Simulation summary

* gaseous Mo(NtBu)(NH2), name: amido(tert-butylimido)molybdenum: binary-encounter-Bethe (BEB) theory on G0W0 levels//ωB97X-D3(BJ) (remark: not checked against measurements) total cross section for ionization by electron impact at 8 eV 0.0989 Å², total cross section for ionization by electron impact at 10 eV 0.901 Å², total cross section for ionization by electron impact at 12 eV 2.22 Å², total cross section for ionization by electron impact at 15 eV 5.00 Å², total cross section for ionization by electron impact at 20 eV 10.2 Å², total cross section for ionization by electron impact at 30 eV 17.2 Å²
* gaseous Co(NO), name: nitrosylcobalt: binary-encounter-Bethe (BEB) theory on G0W0 levels//ωB97X-D3(BJ) (remark: not checked against measurements; a ground state's spin is unsure; spin-contaminated; lacks the spin-orbit correction) total cross section for ionization by electron impact at 8 eV 0.0544 Å², total cross section for ionization by electron impact at 10 eV 0.407 Å², total cross section for ionization by electron impact at 12 eV 0.927 Å², total cross section for ionization by electron impact at 15 eV 1.73 Å², total cross section for ionization by electron impact at 20 eV 3.12 Å², total cross section for ionization by electron impact at 30 eV 5.17 Å²
* gaseous Mo(O)EtCl, name: chloro(ethyl)oxomolybdenum: binary-encounter-Bethe (BEB) theory on G0W0 levels//ωB97X-D3(BJ) (remark: not checked against measurements; a ground state's spin is unsure) total cross section for ionization by electron impact at 8 eV 0.0706 Å², total cross section for ionization by electron impact at 10 eV 0.477 Å², total cross section for ionization by electron impact at 12 eV 1.11 Å², total cross section for ionization by electron impact at 15 eV 3.00 Å², total cross section for ionization by electron impact at 20 eV 6.63 Å², total cross section for ionization by electron impact at 30 eV 11.6 Å²
* gaseous Rh(allyl)3, name: tris(allyl)rhodium: binary-encounter-Bethe (BEB) theory on G0W0 levels//ωB97X-D3(BJ) (remark: not checked against measurements) total cross section for ionization by electron impact at 8 eV 0.0835 Å², total cross section for ionization by electron impact at 10 eV 1.42 Å², total cross section for ionization by electron impact at 12 eV 3.39 Å², total cross section for ionization by electron impact at 15 eV 7.21 Å², total cross section for ionization by electron impact at 20 eV 14.3 Å², total cross section for ionization by electron impact at 30 eV 24.1 Å²
* gaseous Ni(CO)(PMe3), name: carbonyl(trimethylphosphine)nickel: binary-encounter-Bethe (BEB) theory on G0W0 levels//ωB97X-D3(BJ) (remark: not checked against measurements) total cross section for ionization by electron impact at 8 eV 0.679 Å², total cross section for ionization by electron impact at 10 eV 1.52 Å², total cross section for ionization by electron impact at 12 eV 2.48 Å², total cross section for ionization by electron impact at 15 eV 4.28 Å², total cross section for ionization by electron impact at 20 eV 8.75 Å², total cross section for ionization by electron impact at 30 eV 15.3 Å²
* gaseous HfCpMe, name: (cyclopentadienyl)(methyl)hafnium: binary-encounter-Bethe (BEB) theory on G0W0 levels//ωB97X-D3(BJ) (remark: not checked against measurements; spin-contaminated) total cross section for ionization by electron impact at 8 eV 0.973 Å², total cross section for ionization by electron impact at 10 eV 2.26 Å², total cross section for ionization by electron impact at 12 eV 3.98 Å², total cross section for ionization by electron impact at 15 eV 6.75 Å², total cross section for ionization by electron impact at 20 eV 11.4 Å², total cross section for ionization by electron impact at 30 eV 17.4 Å²
* gaseous Nb(NH2)4, name: tetraamidoniobium: binary-encounter-Bethe (BEB) theory on G0W0 levels//ωB97X-D3(BJ) (remark: not checked against measurements) total cross section for ionization by electron impact at 8 eV 0.265 Å², total cross section for ionization by electron impact at 10 eV 0.897 Å², total cross section for ionization by electron impact at 12 eV 2.18 Å², total cross section for ionization by electron impact at 15 eV 4.48 Å², total cross section for ionization by electron impact at 20 eV 8.38 Å², total cross section for ionization by electron impact at 30 eV 13.4 Å²
* gaseous CuCp(CNMe), name: (cyclopentadienyl)(methyl isocyanide)copper: binary-encounter-Bethe (BEB) theory on G0W0 levels//ωB97X-D3(BJ) (remark: not checked against measurements) total cross section for ionization by electron impact at 8 eV 0.301 Å², total cross section for ionization by electron impact at 10 eV 1.11 Å², total cross section for ionization by electron impact at 12 eV 2.09 Å², total cross section for ionization by electron impact at 15 eV 4.42 Å², total cross section for ionization by electron impact at 20 eV 8.80 Å², total cross section for ionization by electron impact at 30 eV 15.5 Å²